DFT results

With LDA, we obtain for NaRb<sub>2</sub>NF<sub>6</sub> (Fm-3m) (using the Cs<sub>2</sub>NaNF<sub>6</sub> cell parameters) a calculated minimum direct band gap of 2.881 eV.
With HSE06, we obtain for B8 baria (at 16 GPa) a calculated minimum direct band gap of 3.704 eV. Experiment gives BaO (NaCl type, Fm-3m) at ambient pressure a smallest direct gap of 3.98 eV (single crystal, 2 K, direct gap at X point).
With HSE06, we obtain for TiSn4S10 (P-3m1) a calculated minimum direct band gap of 1.516 eV.
Calculations on TiHf<sub>2</sub>Se<sub>6</sub> (C2/m) ([010] axis strained by +1%, remaining dimensions unchanged) with HSE06+D3 yield a calculated minimum direct band gap of 0.774 eV, a total energy per atom referenced to zero strain of 0.823 meV/atom and a uniaxial tensile stress (negative in compression) of 1.194 GPa.